Relaxed structures from a DFT study of Zn on Ti's site in TiO2 (I41/amd)

They can include metastable forms and reference structures, such as a clean host or a free molecule. Learned potentials proposed many of the starting structures, and made any amorphous part.

A periodic cell (O108Ti53Zn, charge -2), relaxed in HSE06:
162
Lattice="-3.7775 7.5551 9.5809 -7.5551 3.7775 -9.5809 -13.2214 -1.8888 4.7904" pbc="T T T"
O -15.133 2.83 -6.404
O -11.376 2.83 -6.369
O -7.555 2.834 -6.215
Ti -13.209 2.83 -5.988
Ti -9.399 2.83 -5.988
Ti -5.718 2.834 -5.99
O -13.242 4.724 -5.567
O -9.468 4.726 -5.56
O -16.991 2.84 -4.013
O -13.224 2.834 -3.999
O -9.463 2.836 -3.975
O -5.642 2.835 -3.974
O -9.426 6.611 -4.015
Ti -17.004 4.72 -3.597
Ti -13.225 4.714 -3.592
Ti -9.449 4.704 -3.595
O -15.115 4.731 -3.174
O -11.337 4.737 -3.183
O -7.551 4.722 -3.174
O -16.961 0.946 -1.581
O -13.208 0.939 -1.609
O -9.437 0.936 -1.611
O -5.661 0.938 -1.608
O -1.892 0.968 -1.626
O -20.776 4.701 -1.62
O -17 4.721 -1.617
O -13.229 4.708 -1.622
O -9.439 4.709 -1.618
O -5.664 4.726 -1.61
O -13.229 8.477 -1.631
O -9.439 8.473 -1.631
Ti -15.133 0.947 -1.196
Ti -7.559 0.942 -1.204
Ti -3.774 0.936 -1.197
Ti -11.34 0.952 -1.198
Ti -18.897 4.721 -1.199
Ti -15.115 4.727 -1.198
Ti -11.335 4.745 -1.2
Ti -7.557 4.726 -1.202
Ti -11.333 8.552 -1.195
O -18.865 2.841 -0.765
O -15.097 2.841 -0.774
O -11.327 2.819 -0.786
O -7.548 2.831 -0.781
O -3.774 2.837 -0.779
O -18.888 6.61 -0.78
O -15.109 6.611 -0.778
O -11.335 6.573 -0.815
O -7.556 6.608 -0.779
O -11.332 8.429 0.715
O -15.125 0.949 0.788
O -11.326 0.941 0.777
O -7.56 0.944 0.779
O -3.79 0.95 0.78
O -18.895 4.729 0.781
O -15.119 4.727 0.779
O -11.333 4.706 0.766
O -7.553 4.72 0.776
O -15.127 8.495 0.778
Ti -18.881 2.823 1.198
Ti -15.103 2.837 1.197
Ti -7.554 2.83 1.193
Ti -3.773 2.828 1.198
Ti -11.331 2.851 1.181
Ti -22.673 6.599 1.193
Ti -18.893 6.605 1.199
Ti -15.108 6.616 1.202
Ti -7.556 6.612 1.198
Ti -11.334 6.653 1.166
Ti -15.073 10.388 1.231
Zn -11.335 10.391 1.198
O -16.998 2.848 1.621
O -13.222 2.836 1.604
O -9.441 2.832 1.61
O -5.669 2.835 1.615
O -20.773 6.622 1.615
O -17.003 6.61 1.623
O -13.229 6.603 1.618
O -9.438 6.6 1.617
O -13.296 10.387 1.681
O -11.331 -0.922 3.159
O -7.558 2.835 3.17
O -3.782 2.829 3.174
O -15.112 2.854 3.172
O -11.327 2.856 3.165
O -18.893 6.608 3.177
O -15.116 6.618 3.176
O -11.331 6.635 3.171
O -7.552 6.612 3.175
Ti -13.218 -0.988 3.593
Ti -9.445 -0.951 3.59
Ti -16.998 2.837 3.594
Ti -13.218 2.821 3.592
Ti -9.451 2.835 3.589
Ti -5.67 2.832 3.592
Ti -1.881 2.829 3.592
Ti -20.783 6.621 3.595
Ti -17.001 6.618 3.596
Ti -13.215 6.612 3.595
Ti -9.455 6.617 3.591
Ti -5.671 6.613 3.598
O -13.218 0.987 3.973
O -9.451 0.95 4.009
O -17.001 4.725 4.016
O -13.218 4.744 4.008
O -9.441 4.727 4.009
O -5.67 4.719 4.005
O -20.801 8.497 4.014
O -17.021 8.493 4.02
O -13.244 8.498 4.026
O -9.418 8.495 4.026
O -13.22 -0.87 5.505
O -17.001 2.836 5.57
O -9.444 2.838 5.563
O -5.681 2.832 5.564
O -13.222 2.855 5.555
O -20.766 6.604 5.568
O -16.998 6.608 5.576
O -13.213 6.614 5.575
O -9.455 6.607 5.571
O -5.667 6.606 5.569
Ti -13.222 0.907 5.954
Ti -16.996 4.721 5.993
Ti -13.219 4.712 5.978
Ti -9.439 4.727 5.986
Ti -5.656 4.715 5.987
Ti -20.818 8.501 6.019
Ti -17.017 8.498 6.004
Ti -13.23 8.498 5.992
Ti -9.432 8.507 5.992
O -15.116 0.957 6.405
O -11.328 0.961 6.407
O -18.886 4.72 6.409
O -15.11 4.726 6.407
O -11.332 4.722 6.41
O -7.562 4.729 6.404
O -3.779 4.697 6.369
O -18.872 8.5 6.42
O -15.107 8.493 6.409
O -11.328 8.505 6.411
O -7.556 8.481 6.41
O -22.595 8.5 6.47
O -16.997 4.715 7.966
O -13.22 4.718 7.967
O -9.443 4.722 7.966
Ti -15.108 4.726 8.389
Ti -11.336 4.725 8.383
Ti -7.555 4.731 8.385
O -3.778 6.61 8.61
O -15.104 2.828 8.794
O -18.874 6.606 8.804
O -15.102 6.603 8.796
O -11.328 6.609 8.8
O -7.535 6.61 8.806
O -15.116 4.717 10.356
O -11.332 4.721 10.357
Ti -18.87 6.616 10.78
Ti -15.109 6.619 10.775
Ti -11.323 6.609 10.788
O -17.002 6.63 11.161
O -13.225 6.602 11.191
O -9.466 6.611 11.211

A periodic cell (O108Ti53Zn, charge -1, net moment 1 μB), relaxed in HSE06:
162
Lattice="-3.7775 7.5551 9.5809 -7.5551 3.7775 -9.5809 -13.2214 -1.8888 4.7904" pbc="T T T"
O -15.083 2.836 -6.422
O -11.318 2.838 -6.414
O -7.551 2.754 -6.359
Ti -13.23 2.833 -6.002
Ti -9.443 2.834 -5.987
Ti -5.684 2.835 -5.979
O -13.209 4.723 -5.572
O -9.414 4.729 -5.568
O -17.01 2.833 -4.018
O -13.229 2.836 -4.015
O -9.456 2.848 -4.009
O -5.673 2.84 -4.017
O -9.455 6.613 -4.006
O -20.775 2.831 -3.755
Ti -16.997 4.707 -3.601
Ti -13.225 4.718 -3.601
Ti -9.437 4.733 -3.589
O -15.117 4.725 -3.182
O -11.336 4.724 -3.175
O -7.556 4.73 -3.175
O -1.95 0.944 -1.667
O -13.233 0.94 -1.624
O -5.682 0.944 -1.632
O -17.009 0.954 -1.63
O -9.448 0.954 -1.622
O -17.004 4.718 -1.624
O -13.23 4.716 -1.624
O -9.443 4.715 -1.619
O -5.667 4.723 -1.618
O -20.774 4.806 -1.565
O -13.226 8.475 -1.619
O -9.438 8.48 -1.617
Ti -15.125 0.932 -1.204
Ti -11.328 0.937 -1.212
Ti -7.534 0.943 -1.213
Ti -3.732 0.944 -1.23
Ti -18.899 4.722 -1.185
Ti -15.121 4.717 -1.199
Ti -11.342 4.72 -1.211
Ti -7.555 4.719 -1.195
Ti -11.334 8.512 -1.199
O -18.909 2.837 -0.78
O -15.114 2.835 -0.783
O -11.343 2.823 -0.782
O -7.555 2.835 -0.784
O -3.787 2.841 -0.78
O -18.865 6.615 -0.776
O -15.118 6.605 -0.773
O -11.334 6.575 -0.76
O -7.548 6.607 -0.778
O -11.333 10.29 -0.682
O -15.134 0.949 0.764
O -11.312 0.941 0.771
O -3.763 0.946 0.773
O -7.532 0.951 0.772
O -18.879 4.722 0.782
O -15.113 4.715 0.777
O -11.337 4.683 0.785
O -7.55 4.717 0.775
O -11.334 8.413 0.839
O -15.079 8.496 0.782
Ti -18.885 2.832 1.201
Ti -15.113 2.823 1.193
Ti -11.327 2.792 1.197
Ti -7.551 2.824 1.194
Ti -3.777 2.818 1.189
Ti -11.325 6.521 1.213
Ti -22.662 6.622 1.195
Ti -18.882 6.619 1.196
Ti -15.11 6.605 1.197
Ti -7.553 6.605 1.195
Ti -11.331 10.212 1.217
Ti -15.118 10.398 1.193
O -17.001 2.831 1.615
O -13.223 2.807 1.628
O -9.437 2.822 1.615
O -5.656 2.837 1.61
O -20.773 6.611 1.612
O -16.995 6.612 1.616
O -13.225 6.571 1.629
O -9.441 6.569 1.62
O -13.199 10.422 1.615
O -11.267 -0.944 3.126
O -11.325 2.843 3.173
O -7.546 2.832 3.168
O -3.77 2.829 3.166
O -15.116 2.85 3.172
O -18.885 6.609 3.172
O -15.116 6.612 3.177
O -11.329 6.593 3.187
O -7.553 6.596 3.169
Zn -13.22 -0.947 3.62
Ti -9.482 -0.945 3.558
Ti -16.994 2.834 3.598
Ti -13.221 2.818 3.591
Ti -9.441 2.831 3.593
Ti -5.657 2.839 3.59
Ti -1.88 2.837 3.603
Ti -20.78 6.613 3.594
Ti -17.002 6.615 3.598
Ti -13.229 6.606 3.588
Ti -9.442 6.612 3.599
Ti -5.672 6.622 3.594
O -9.425 0.949 4.01
O -17.004 4.724 4.016
O -13.225 4.747 4.035
O -9.426 4.714 4.018
O -5.657 4.715 4.009
O -20.762 8.492 4.006
O -16.992 8.501 4.008
O -13.236 8.505 4.01
O -9.42 8.492 4.001
O -13.223 1.038 4.111
O -16.975 2.834 5.573
O -9.469 2.829 5.574
O -5.665 2.832 5.566
O -13.219 2.912 5.632
O -20.802 6.609 5.572
O -17.008 6.615 5.569
O -13.226 6.642 5.582
O -9.454 6.605 5.567
O -5.687 6.603 5.557
Ti -13.219 1.115 6.008
Ti -16.999 4.723 5.991
Ti -9.443 4.716 5.989
Ti -5.67 4.722 5.984
Ti -13.219 4.802 6.009
Ti -20.774 8.51 5.98
Ti -16.998 8.505 5.99
Ti -13.209 8.53 5.992
Ti -9.418 8.494 5.988
O -15.092 0.916 6.407
O -11.349 0.912 6.406
O -18.889 4.72 6.397
O -7.556 4.718 6.404
O -3.778 4.738 6.418
O -15.113 4.756 6.414
O -11.327 4.755 6.415
O -22.683 8.531 6.4
O -18.898 8.503 6.394
O -15.12 8.511 6.403
O -11.345 8.514 6.396
O -7.585 8.499 6.376
O -17.005 4.723 7.964
O -13.217 4.725 7.978
O -9.437 4.714 7.967
Ti -15.111 4.739 8.385
Ti -11.323 4.729 8.389
Ti -7.55 4.724 8.389
O -15.134 2.837 8.806
O -18.911 6.609 8.769
O -15.1 6.609 8.775
O -11.328 6.613 8.793
O -7.562 6.603 8.799
O -15.089 4.718 10.358
O -11.316 4.722 10.36
Ti -18.835 6.61 10.785
Ti -15.162 6.605 10.789
Ti -11.351 6.618 10.78
O -16.999 6.61 11.021
O -13.184 6.614 11.165
O -9.418 6.61 11.187

A periodic cell (O108Ti53Zn), relaxed in HSE06:
162
Lattice="-3.7775 7.5551 9.5809 -7.5551 3.7775 -9.5809 -13.2214 -1.8888 4.7904" pbc="T T T"
O -15.138 2.849 -6.404
O -11.418 2.831 -6.334
O -7.628 2.835 -6.338
Ti -9.566 2.84 -5.974
Ti -13.273 2.87 -5.966
Ti -5.955 2.843 -5.767
O -13.254 4.735 -5.557
O -9.49 4.722 -5.556
O -16.929 2.841 -4.061
O -13.23 2.838 -3.989
O -9.449 2.837 -3.976
O -9.436 6.611 -4.019
O -5.736 2.837 -3.906
Ti -16.999 4.723 -3.594
Ti -13.218 4.732 -3.577
Ti -9.454 4.714 -3.583
O -15.115 4.742 -3.17
O -11.34 4.745 -3.171
O -7.565 4.754 -3.152
O -17.345 0.955 -1.847
O -9.406 0.948 -1.595
O -5.654 0.927 -1.587
O -1.892 0.959 -1.624
O -20.779 4.707 -1.621
O -17.006 4.697 -1.618
O -13.231 4.69 -1.61
O -9.451 4.71 -1.605
O -5.666 4.746 -1.586
O -13.225 8.485 -1.625
O -9.434 8.48 -1.639
O -13.136 0.943 -1.537
Ti -14.848 0.95 -1.156
Ti -7.511 0.943 -1.171
Ti -3.755 0.948 -1.178
Ti -18.902 4.719 -1.2
Ti -15.122 4.714 -1.202
Ti -7.574 4.71 -1.195
Ti -11.339 4.754 -1.18
Ti -11.323 8.552 -1.205
Ti -11.197 0.967 -1.132
O -15.15 2.803 -0.797
O -11.308 2.835 -0.771
O -7.539 2.836 -0.773
O -3.771 2.839 -0.778
O -18.885 6.604 -0.783
O -15.105 6.597 -0.786
O -11.344 6.598 -0.795
O -7.575 6.6 -0.787
O -18.943 2.848 -0.713
O -11.267 8.475 0.735
O -15.087 0.949 0.785
O -11.294 0.947 0.787
O -7.554 0.949 0.785
O -3.824 0.953 0.774
O -18.871 4.739 0.799
O -15.115 4.709 0.77
O -11.334 4.725 0.781
O -7.559 4.73 0.788
O -15.158 8.482 0.767
Ti -15.115 2.842 1.212
Ti -7.555 2.843 1.208
Ti -3.777 2.829 1.211
Ti -18.885 2.892 1.247
Ti -11.345 2.881 1.197
Ti -22.677 6.597 1.178
Ti -18.876 6.625 1.198
Ti -15.099 6.615 1.193
Ti -7.551 6.61 1.204
Ti -11.328 6.687 1.175
Ti -15.151 10.378 1.189
Zn -11.524 10.393 1.177
O -17.005 2.823 1.626
O -13.225 2.831 1.602
O -9.442 2.849 1.62
O -5.673 2.848 1.623
O -20.769 6.6 1.595
O -16.993 6.606 1.622
O -13.225 6.633 1.612
O -9.431 6.625 1.627
O -13.398 10.384 1.69
O -11.332 -0.934 3.155
O -15.114 2.848 3.169
O -7.559 2.845 3.179
O -3.784 2.836 3.174
O -11.337 2.859 3.172
O -18.88 6.594 3.166
O -15.112 6.608 3.172
O -11.334 6.63 3.175
O -7.557 6.632 3.178
Ti -20.785 6.556 3.545
Ti -13.206 -0.989 3.589
Ti -9.463 -0.881 3.553
Ti -16.998 2.823 3.608
Ti -13.219 2.809 3.601
Ti -1.883 2.827 3.587
Ti -9.454 2.86 3.579
Ti -5.672 2.853 3.595
Ti -16.996 6.579 3.586
Ti -13.22 6.594 3.594
Ti -9.462 6.617 3.592
Ti -5.675 6.623 3.593
O -20.744 8.497 3.943
O -13.228 0.964 3.987
O -9.472 0.966 3.993
O -16.993 4.724 4.02
O -13.226 4.733 4.007
O -9.45 4.732 4.012
O -5.672 4.733 4.007
O -17.015 8.492 4.042
O -13.254 8.5 4.034
O -9.487 8.488 4.079
O -13.157 -0.91 5.522
O -20.697 6.608 5.523
O -16.993 2.833 5.578
O -13.217 2.84 5.557
O -9.438 2.83 5.567
O -5.67 2.844 5.572
O -16.981 6.606 5.584
O -13.211 6.607 5.572
O -9.431 6.591 5.595
O -5.669 6.627 5.56
Ti -20.532 8.494 5.801
Ti -16.883 8.491 5.935
Ti -13.218 0.884 5.96
Ti -16.99 4.718 6.006
Ti -13.216 4.697 5.977
Ti -9.436 4.702 6.001
Ti -5.657 4.721 5.991
Ti -9.423 8.439 6.02
Ti -13.175 8.486 5.966
O -15.114 0.919 6.401
O -11.322 0.942 6.411
O -18.885 4.714 6.412
O -15.107 4.716 6.41
O -11.331 4.715 6.408
O -7.554 4.721 6.405
O -3.778 4.714 6.373
O -15.084 8.498 6.422
O -11.325 8.471 6.423
O -7.557 8.51 6.411
O -18.813 8.496 6.484
O -22.216 8.494 6.748
O -16.999 4.745 7.972
O -13.216 4.712 7.965
O -9.442 4.709 7.963
Ti -15.099 4.723 8.383
Ti -11.336 4.713 8.374
Ti -7.548 4.712 8.378
O -3.783 6.612 8.625
O -15.113 2.829 8.786
O -18.927 6.644 8.783
O -15.077 6.607 8.8
O -11.323 6.606 8.804
O -7.547 6.606 8.806
O -15.109 4.715 10.353
O -11.333 4.718 10.357
Ti -18.886 6.611 10.786
Ti -15.125 6.601 10.759
Ti -11.34 6.604 10.77
O -17 6.628 11.157
O -13.225 6.614 11.176
O -9.485 6.607 11.223

A periodic cell (O108Ti53Zn, charge +2, net moment 2 μB), relaxed in HSE06:
162
Lattice="-3.7775 7.5551 9.5809 -7.5551 3.7775 -9.5809 -13.2214 -1.8888 4.7904" pbc="T T T"
O -7.625 2.844 -6.36
O -15.141 2.857 -6.397
O -11.411 2.85 -6.337
Ti -13.268 2.871 -5.966
Ti -9.555 2.852 -5.982
Ti -5.953 2.846 -5.773
O -13.255 4.747 -5.55
O -9.476 4.733 -5.555
O -16.909 2.845 -4.056
O -13.232 2.843 -3.987
O -9.435 2.841 -3.983
O -9.496 6.627 -4.006
O -5.739 2.838 -3.907
Ti -16.992 4.731 -3.599
Ti -13.215 4.73 -3.58
Ti -9.445 4.708 -3.578
O -11.336 4.711 -3.168
O -15.106 4.773 -3.18
O -7.565 4.776 -3.156
O -17.351 0.922 -1.854
O -13.186 8.533 -1.656
O -9.464 8.515 -1.67
O -9.402 0.944 -1.593
O -5.647 0.929 -1.584
O -1.873 0.905 -1.616
O -20.77 4.691 -1.635
O -17 4.702 -1.625
O -13.227 4.667 -1.612
O -9.448 4.683 -1.606
O -5.666 4.743 -1.585
O -13.131 0.936 -1.531
Ti -7.505 0.94 -1.165
Ti -3.759 0.942 -1.178
Ti -14.844 0.954 -1.155
Ti -11.335 4.647 -1.204
Ti -18.886 4.713 -1.198
Ti -15.113 4.714 -1.208
Ti -7.567 4.704 -1.193
Ti -11.193 0.925 -1.134
Ti -11.322 8.344 -1.149
O -15.148 2.806 -0.802
O -11.309 2.814 -0.764
O -7.534 2.834 -0.767
O -3.746 2.836 -0.783
O -11.343 6.549 -0.833
O -18.878 6.604 -0.782
O -15.07 6.604 -0.792
O -7.599 6.605 -0.793
O -18.932 2.847 -0.715
O -11.272 8.478 0.679
O -11.28 0.941 0.797
O -7.56 0.949 0.793
O -15.103 0.953 0.784
O -3.827 0.954 0.775
O -18.857 4.74 0.794
O -15.118 4.715 0.763
O -11.333 4.724 0.782
O -7.554 4.734 0.789
O -15.16 8.483 0.762
Ti -22.516 6.595 1.137
Ti -15.125 2.838 1.205
Ti -11.344 2.843 1.223
Ti -7.562 2.839 1.209
Ti -3.777 2.833 1.197
Ti -18.885 2.89 1.245
Ti -18.812 6.618 1.191
Ti -15.079 6.602 1.188
Ti -11.321 6.602 1.221
Ti -7.56 6.605 1.199
Ti -15.153 10.39 1.195
Zn -11.524 10.405 1.168
O -17.005 2.825 1.625
O -13.227 2.841 1.602
O -5.669 2.845 1.627
O -9.441 2.854 1.62
O -20.739 6.595 1.589
O -16.98 6.61 1.624
O -13.219 6.641 1.606
O -9.437 6.631 1.617
O -13.393 10.379 1.678
O -11.356 -0.992 3.165
O -7.562 2.829 3.184
O -15.114 2.869 3.165
O -11.341 2.871 3.169
O -3.778 2.865 3.173
O -18.877 6.595 3.172
O -15.105 6.614 3.173
O -11.335 6.624 3.156
O -7.566 6.649 3.172
Ti -9.458 -0.884 3.553
Ti -13.218 -0.782 3.559
Ti -16.997 2.824 3.603
Ti -5.667 2.85 3.579
Ti -1.895 2.818 3.569
Ti -13.229 2.907 3.588
Ti -9.444 2.861 3.581
Ti -20.77 6.562 3.581
Ti -16.995 6.588 3.605
Ti -13.236 6.64 3.606
Ti -9.44 6.628 3.604
Ti -5.666 6.627 3.575
O -20.745 8.498 3.947
O -13.23 1.006 3.969
O -9.499 0.961 3.988
O -16.994 4.727 4.021
O -13.227 4.748 4.011
O -9.457 4.736 4.013
O -5.749 4.737 3.987
O -17.008 8.501 4.045
O -13.247 8.509 4.031
O -9.502 8.49 4.081
O -13.161 -0.918 5.461
O -20.697 6.609 5.515
O -16.995 2.833 5.573
O -13.22 2.844 5.561
O -9.446 2.834 5.563
O -5.598 2.868 5.587
O -16.977 6.61 5.583
O -13.211 6.617 5.57
O -9.427 6.594 5.593
O -5.616 6.617 5.563
Ti -20.527 8.516 5.808
Ti -5.809 4.731 5.944
Ti -16.881 8.502 5.941
Ti -13.203 0.902 5.988
Ti -17.001 4.715 5.991
Ti -13.23 4.704 5.998
Ti -9.498 4.705 5.99
Ti -13.168 8.496 5.98
Ti -9.423 8.45 6.023
O -3.774 4.669 6.212
O -15.11 0.91 6.4
O -11.321 0.935 6.403
O -18.886 4.723 6.408
O -15.111 4.721 6.411
O -11.335 4.721 6.41
O -7.579 4.714 6.398
O -15.079 8.502 6.43
O -11.32 8.472 6.431
O -7.547 8.506 6.414
O -18.808 8.496 6.49
O -22.219 8.502 6.737
O -17.001 4.718 7.971
O -13.214 4.729 7.966
O -9.439 4.71 7.969
Ti -15.109 4.711 8.369
Ti -11.334 4.718 8.398
Ti -7.563 4.718 8.41
O -3.801 6.602 8.434
O -15.029 2.827 8.765
O -18.93 6.638 8.787
O -15.07 6.594 8.807
O -11.317 6.608 8.813
O -7.547 6.606 8.807
O -15.177 4.698 10.36
O -11.33 4.717 10.36
Ti -18.887 6.611 10.77
Ti -15.135 6.584 10.768
Ti -11.341 6.61 10.778
O -17.003 6.705 11.134
O -13.236 6.599 11.184
O -9.487 6.605 11.229

A periodic cell (O108Ti53Zn, charge +1, net moment 1 μB), relaxed in HSE06:
162
Lattice="-3.7775 7.5551 9.5809 -7.5551 3.7775 -9.5809 -13.2214 -1.8888 4.7904" pbc="T T T"
O -7.624 2.835 -6.372
O -15.142 2.853 -6.4
O -11.412 2.83 -6.344
Ti -9.557 2.848 -5.99
Ti -13.268 2.863 -5.97
Ti -5.955 2.844 -5.779
O -13.248 4.732 -5.564
O -9.483 4.721 -5.568
O -16.923 2.84 -4.06
O -13.23 2.834 -3.995
O -9.435 2.836 -3.991
O -9.427 6.606 -4.025
O -5.735 2.837 -3.914
Ti -16.996 4.723 -3.599
Ti -13.221 4.732 -3.587
Ti -9.445 4.715 -3.587
O -15.114 4.741 -3.177
O -11.337 4.727 -3.179
O -7.561 4.752 -3.155
O -17.349 0.954 -1.854
O -9.4 0.944 -1.599
O -5.647 0.93 -1.587
O -1.871 0.902 -1.612
O -20.776 4.709 -1.634
O -17.004 4.702 -1.62
O -13.228 4.67 -1.618
O -9.45 4.689 -1.615
O -5.665 4.745 -1.586
O -13.2 8.545 -1.614
O -9.454 8.532 -1.63
O -13.129 0.937 -1.536
Ti -7.504 0.94 -1.17
Ti -3.758 0.944 -1.174
Ti -14.841 0.952 -1.155
Ti -18.886 4.718 -1.197
Ti -15.114 4.715 -1.207
Ti -11.336 4.655 -1.203
Ti -7.569 4.705 -1.197
Ti -11.327 8.34 -1.232
Ti -11.193 0.926 -1.134
O -15.148 2.803 -0.802
O -11.307 2.817 -0.776
O -7.535 2.833 -0.773
O -3.746 2.836 -0.784
O -18.885 6.605 -0.784
O -15.077 6.602 -0.795
O -11.346 6.553 -0.825
O -7.597 6.603 -0.794
O -18.945 2.848 -0.719
O -11.271 8.459 0.684
O -11.284 0.943 0.788
O -7.556 0.947 0.786
O -15.093 0.953 0.784
O -3.828 0.954 0.774
O -18.87 4.739 0.795
O -15.121 4.713 0.761
O -11.328 4.719 0.77
O -7.555 4.731 0.784
O -15.161 8.481 0.765
Zn -11.53 10.392 1.146
Ti -15.124 2.84 1.203
Ti -7.553 2.841 1.205
Ti -3.777 2.833 1.205
Ti -18.886 2.888 1.242
Ti -11.337 2.868 1.212
Ti -22.676 6.601 1.17
Ti -18.879 6.623 1.196
Ti -15.103 6.613 1.185
Ti -7.552 6.61 1.195
Ti -11.324 6.66 1.203
Ti -15.156 10.378 1.187
O -17.006 2.822 1.622
O -13.225 2.846 1.599
O -9.437 2.849 1.62
O -5.671 2.848 1.623
O -20.778 6.593 1.599
O -16.995 6.607 1.618
O -13.223 6.634 1.607
O -9.43 6.625 1.622
O -13.395 10.385 1.67
O -11.354 -0.992 3.168
O -7.558 2.84 3.18
O -3.781 2.838 3.173
O -15.114 2.87 3.164
O -11.337 2.878 3.167
O -18.884 6.592 3.166
O -15.11 6.613 3.168
O -11.331 6.634 3.16
O -7.557 6.634 3.175
Ti -20.78 6.561 3.547
Ti -9.457 -0.886 3.557
Ti -13.214 -0.777 3.564
Ti -16.999 2.825 3.606
Ti -5.673 2.843 3.593
Ti -1.892 2.819 3.585
Ti -13.227 2.912 3.582
Ti -9.446 2.862 3.581
Ti -16.998 6.582 3.582
Ti -13.231 6.636 3.588
Ti -9.444 6.62 3.596
Ti -5.67 6.622 3.58
O -20.736 8.496 3.944
O -13.229 1.011 3.961
O -9.496 0.962 3.988
O -16.994 4.726 4.016
O -9.448 4.735 4.013
O -5.675 4.735 4.005
O -13.223 4.751 4.003
O -17.014 8.491 4.038
O -13.248 8.504 4.024
O -9.489 8.489 4.076
O -13.165 -0.894 5.475
O -20.69 6.606 5.521
O -16.995 2.834 5.572
O -9.43 2.831 5.563
O -5.677 2.84 5.569
O -13.213 2.851 5.552
O -16.979 6.607 5.58
O -13.207 6.615 5.567
O -9.413 6.593 5.594
O -5.645 6.626 5.557
Ti -20.524 8.494 5.803
Ti -16.879 8.494 5.935
Ti -13.214 0.911 5.99
Ti -16.99 4.723 5.995
Ti -13.207 4.711 5.996
Ti -9.428 4.703 5.998
Ti -5.654 4.726 5.972
Ti -9.418 8.447 6.018
Ti -13.168 8.495 5.973
O -15.111 0.925 6.397
O -11.321 0.943 6.407
O -3.777 4.648 6.354
O -18.884 4.714 6.408
O -15.105 4.717 6.408
O -11.321 4.722 6.409
O -7.541 4.716 6.411
O -15.078 8.497 6.422
O -11.317 8.47 6.424
O -7.545 8.518 6.417
O -18.807 8.494 6.488
O -22.216 8.491 6.737
O -16.998 4.744 7.968
O -13.212 4.715 7.961
O -9.434 4.706 7.966
Ti -15.106 4.707 8.371
Ti -11.328 4.713 8.379
Ti -7.55 4.717 8.381
O -3.803 6.613 8.537
O -15.105 2.829 8.783
O -18.929 6.642 8.784
O -15.069 6.599 8.8
O -11.318 6.605 8.806
O -7.557 6.607 8.805
O -15.135 4.711 10.353
O -11.343 4.717 10.358
Ti -18.887 6.605 10.77
Ti -15.128 6.588 10.762
Ti -11.343 6.605 10.772
O -17.001 6.689 11.142
O -13.235 6.614 11.184
O -9.49 6.602 11.222
